Calculated properties

With HSE06 on r2SCAN geometries, we obtain for an O atom (bonded to 3 In; 3.76 Å from the defect) at interstitial H (charge +1; as a hydroxyl; nearest metals In at 2.3 Å, Ga at 2.4 Å, Ga at 2.7 Å, In at 3.0 Å and In at 3.2 Å) in amorphous In-Ga-O with In:Ga = 2:1 (remark: such values missed their lab check; a learned potential made the glass) a quadrupole coupling C_Q of ¹⁷O of 2.77 MHz. Calculations on Ag_C in diamond (carbon) (net spin 3 μB at charge 0 and 2 μB at charge -1) with r2SCAN (remark: the spin is unsure; such energies were too low in their lab check) yield a vertical emission energy if radiative (electron capture at charge 0) of 1.37 eV, a vertical photoionization energy (electron release from charge -1) of 1.60 eV, a vertical emission energy if radiative (hole capture at charge -1) of 2.76 eV and a vertical photoionization energy (hole release from charge 0) of 2.99 eV. Calculations on HCO on the Ru(0001) surface at a 2,4-dimethylpentadienyl precoverage of 1.3 nm⁻² (1.59 nm² cell, dmpd: 2,4-dimethylpentadienyl) with optB88-vdW//rev-vdW-DF2 (remark: the same calculation in rev-vdW-DF2 missed its lab check on clean surfaces; an adsorbed state may be short-lived) yield a formation energy (against CH4(g), H2O(g) and H2(g)) of 1.01 eV. Calculations on vacancy-mediated migration of lithium in vanadium aluminium carbide (V₂AlC) (space group P6₃/mmc) (on Al's site, paired with a vacancy of Al) with r2SCAN (remark: this method missed its lab check; diffusion in real samples may be far faster) yield an activation energy of diffusion with equilibrium vacancies (against bulk Al) of 3.99 eV. Calculations on an added helium atom in amorphous WN (mean over cells, most stable site half filled in equilibrium with ideal He gas) with r2SCAN (remark: not checked against measurements; a learned potential made the glass) yield a log10 of the gas pressure in bar (25 °C) of 19.4, a log10 of the gas pressure in bar (100 °C) of 16.7 and a log10 of the gas pressure in bar (400 °C) of 11.9. Calculations on P-4m2 Si₃Ge with 3.8×10²⁰ Bi atoms/cm³ occupying 1.04% of the Si positions (ordered alloy, periodic array of neutral dopants, site beside 2 Si and 2 Ge, at the undoped r2SCAN lattice, site symmetry mm2, no spin-orbit coupling) with r2SCAN (remark: not checked against measurements; another form is close in energy, and other methods may prefer it) yield a number of free electrons per dopant of 1. Calculations on an O atom (bonded to 3 Ga; 2.60 Å from the defect) at an O vacancy holding one H (charge +1; as H on metal; the missing O was bonded to 2 Ga and 1 Zn; nearest metals Ga at 1.7 Å, Zn at 1.8 Å, Ga at 3.0 Å, Zn at 3.3 Å and Ga at 3.5 Å) in amorphous Ga-Zn-O with Ga:Zn = 2:1 with LAK on r2SCAN geometries (remark: such values missed their lab check; a learned potential made the glass) yield a quadrupole coupling C_Q of ¹⁷O of 4.55 MHz. Calculations on the aqueous oxidation of the Ga-P bond of Ga(OH)2(H2O)-PH2 (a cluster model of GaP) by H2O2 (3 further explicit waters, etchant at 1 mol/L, multistep oxidation) with ωB97M-V/C-PCM//B3LYP-D4 (remark: this method missed its lab check; probably too high, as this functional overestimates saddles with a long O-O bond; the metal has fewer neighbors than in many solids, so may react far more easily than its film; the metal may hold too few waters; ωB97M-V's barriers on metals are below measured ones) yield a Gibbs energy barrier at 25 °C (largest rise from the reactants or any minimum reached first) of 99.0 kJ/mol and a log10 of the Eyring rate per bond in s⁻¹ (25 °C, 1 mol/L of etchant) of -4.5. Calculations on S on P's site next to a vacancy of Ga in zinc-blende GaP (space group F-43m) (charge -1, spin 1/2, about Cs symmetry, nucleus: Ga with 4 P at 2.37 to 2.41 Å, 2.37 Å from the atom with the most spin, mean of 2 alike) with HSE06 (remark: the isotropic part lacks core polarization) yield an isotropic ⁶⁹Ga hyperfine coupling a of 23.9 MHz and an axial ⁶⁹Ga hyperfine coupling b (A∥ = a + 2b) of 8.66 MHz. With HISS, we obtain for C on O's site with added H near the interface of amorphous Al2O3 on amorphous InGaZn4O7 (6.6 Å into the amorphous InGaZn4O7 from interface 1) (remark: one site in one model; a nearby site is lower; a lower state of another sort isn't counted; includes a wider rearrangement of the stack; an unsure charge correction; the passivant doesn't stay bonded at the defect; its depth differs with its charge; not checked against measurements) a passivation reaction energy (negative if exothermic) exchanging atoms with H2 molecules (Fermi level at mid-gap of amorphous InGaZn4O7) of -1.57 eV. Calculations on the gas-phase dissociative ionization e⁻ + SiEt3Cl → SiEt2Cl⁺ + C2H5 + 2 e⁻ with CCSD(T)//ωB97X-D3(BJ) (remark: not checked against measurements) yield a thermochemical threshold energy at 0 K of 10.38 eV. Calculations on the F_N–Fe_Ga complex in α-gallium mononitride (charge +1, spin 2, about Cs symmetry, nucleus: Ga with 4 N at 1.94 to 1.95 Å, 3.01 Å from the atom with the most spin, mean of 2 alike) with DD-PBE0 on HSE06 geometries yield a quadrupole coupling eQVzz/h of ⁶⁹Ga of -2.70 MHz and a net spin on the atom (in its Voronoi cell) of 0.008 electrons. With binary-encounter-Bethe (BEB) theory on G0W0 levels//ωB97X-D3(BJ), we obtain for gaseous SiMe3(OH) (name: hydroxytrimethylsilane) (remark: not checked against measurements) an electron energy at the peak of the ionization cross section of 74 eV. Calculations on interstitial hydrogen near the interfaces of Si₃N₄ with the two polar faces of GaN (4.9 Å into the GaN from interface 2, the N face, (000-1), of GaN against Si3N4, bonded to 1 N at charge +1, bonded to 3 Ga at charge -1, Fermi level at the VBM of GaN, against H2 molecules) with HISS (remark: one site in one model; not checked against measurements) yield a formation energy (charge +1) of -1.92 eV, a formation energy (charge 0) of 3.13 eV and a formation energy (charge -1) of 5.54 eV. Calculations on the reaction Rh(CH2CHCHCH2)(Cp)* → Rh(CH2CHCCH2)(Cp)* + H* on Rh(111) precovered with 1.9 (Cp) per nm² (1.57 nm² cell) with harmonic transition-state theory on RPBE//rev-vdW-DF2 (remark: an adsorbate's ring lies on the surface, and has nearly left its metal; an adsorbed state may be short-lived; DFT didn't follow the whole path; may be too fast, as any rise to the separated fragments isn't counted; the reactant is unbound in this method, so this means little) yield a log10 of the forward rate constant in s⁻¹ (200 °C) of 0.8, a log10 of the forward rate constant in s⁻¹ (300 °C) of 2.8 and a log10 of the forward rate constant in s⁻¹ (400 °C) of 4.2. With BEEF-vdW on rescaled rev-vdW-DF2 geometries, we obtain for inward diffusion of H at the Si-terminated PtSi(011) surface (axes b < a < c, the most weakly bound atom of an adsorbed layer of 10.1 H atoms/nm² (8 per cell), with the others left on the surface, from its most stable site on the surface to that up to 2.37 Å deep) (remark: not checked against measurements; metastable, as a structure with two adatoms bonded lies lower) an overall barrier (without zero-point energy) of 1.37 eV. With r2SCAN+rVV10, we obtain for the band of the bend of CH bonded to two C and Ru (mixed with the C-C stretch of CH bonded to two C and Ru; the 3rd highest in wavenumber of 5 such; 5 modes per cell) at the reacting site after the step Ru(EtCp)2 → C14H17Ru* + H* (Ru(EtCp)2 dissociates at a C-H bond of an ethyl's CH3) on bare Ir(111) (1.0 nm² cell) (remark: not checked against measurements; the product may have lower forms) an infrared intensity (per cell, field normal to the surface) of 3.3 km/mol. Calculations on intermediate 1 in the scission of the Si-O bond of SiO₂ (cluster model Si(OH)₃-OSi(OH)₃) by HF in an aqueous medium (2 further explicit waters, etchant at 1 mol/L, associative path; at this point: adduct) with ωB97M-V/SMD//B3LYP-D4 yield a Si-O Wiberg bond order (bond to the leaving group) of 0.56, an intrinsic atomic orbital charge on the central Si of 1.93 e, an intrinsic atomic orbital charge on the leaving O of -1.04 e and a Si-F Wiberg bond order (new bond) of 0.48. Calculations on Pd_6 cluster adsorbed on Ti(0001) (lowest form found, unreacted with the surface) with r2SCAN+rVV10 (remark: this method missed its lab check; the slab's magnetism may be an artefact) yield a binding energy per atom against isolated adatoms (positive if bound) of 0.29 eV, a binding energy per atom against free atoms (positive if bound) of 5.27 eV and an energy to split into adsorbed clusters of 3 and 3 atoms of 0.59 eV. With r2SCAN, we obtain for Hg on Zn's site at the threading edge (a-type) dislocation in ZnO (space group P63mc) (Burgers vector 1/3⟨11-20⟩, line along [0001], glide plane (1-100), core structure: 8 ring, one defect per 10.4 Å of line) (remark: this method missed its lab check in Si) a binding energy to the dislocation (positive if they attract, charge 0) of 0.93 eV. With r2SCAN, we obtain for the Mg_Sc–V_O complex in cubic scandium sesquioxide (space group Ia3̄) (in its lowest form at each charge) (remark: the supercell may bias an open shell's anisotropy; not checked against measurements) a slope of the formation energy with tensile biaxial strain in the (001) plane (charge 0, minimum over orientations) of 12 meV/%, a slope of the formation energy with tensile biaxial strain in the (001) plane (charge 0, maximum over orientations) of 26 meV/%, a slope of the formation energy with tensile strain under uniaxial stress along [110] (charge 0, minimum over orientations) of -9 meV/% and a slope of the formation energy with tensile strain under uniaxial stress along [110] (charge 0, maximum over orientations) of 23 meV/%. Calculations on an O atom (neighbours Zn at 1.89 Å (which has 4 O), Zn at 1.96 Å (4 O), In at 2.14 Å (5 O); 2.31 Å from the defect) at an O vacancy (charge +2; the missing O was bonded to 2 In and 2 Zn; nearest metals Zn at 2.3 Å, In at 2.3 Å, In at 2.3 Å, Zn at 2.8 Å and Zn at 3.2 Å) in amorphous multicomponent oxide with In, Ga and Zn cations in a mole ratio of 1:1:2 (1 eV broadening, energy scale calibrated to ZnO's measured peak) with r2SCAN with a full core hole (remark: not checked against measurements; a learned potential made the glass) yield a peak cross-section of the O K-edge absorption (1st of 4 peaks) of 1.00 Mb, a peak cross-section of the O K-edge absorption (2nd of 4 peaks) of 0.74 Mb, a peak cross-section of the O K-edge absorption (3rd of 4 peaks) of 0.48 Mb and a peak cross-section of the O K-edge absorption (4th of 4 peaks) of 0.56 Mb. With r2SCAN molecular dynamics, we obtain for the recoil ejection of OH from the surface of hydroxylated monoclinic HfO2(-111), with 2.3 terminal OH, 2.3 bridging OH and 2.3 H2O per nm² (kick along the outward normal to the group OH as a whole, which has 1 O-Hf bond to the surface and whose O lies 0.56 Å below the highest atom, 1.31 nm² cell at 0 K) (remark: not checked against measurements; the fragment may still share charge with the slab where its flight was stopped) an outward kinetic energy left to the OH once it has escaped (estimated after a recoil of 8.088 eV) of 0.41 eV. Calculations on H at an interstitial site in amorphous In-Zn oxide (In:Zn = 1:5 at. ratio) (150-atom sample no. 6, Fermi level at the conduction band minimum, against ½H2) with HSE06 (remark: a learned potential made the glass; the activation energy is too high, to judge by measurements) yield a lowest formation energy plus long-range migration barrier (charge +1) of -0.02 eV.